First-principles data

formula, symmetry, case, method, mean S 2p3/2 core-level binding energy from core-hole calculations [eV], range of S 2p3/2 core-level binding energies across sites [eV]
ZrSe2S, "P21/m, #11", element: S, "r²SCAN, with a core hole", 160.55, 0.00